Simulation summary

| Crystal | Space group | Case | Functional | E_ads(H) from the RPA [eV] | E_ads(Cl) from the RPA [eV] | ΔΔE_ads(H − Cl) at the RPA level [eV] |
|---|---|---|---|---|---|---|
| ordered NiGe0.5Si0.5 | P21/m | (001) surface, sites: 1 | RPA, on RPBE's structures | -0.24 | -1.00 | 0.77 |